Computed values

Within DFT-PBEsol, AsBr2Pb2Rb (P-6m2) is found to have a formation energy of -0.85 eV per atom.

Li4TaNb3O12 (R3) was studied in MACE-MPA-0+D3(BJ) (machine-learned potential), where its formation energy equals -2.74 eV per atom.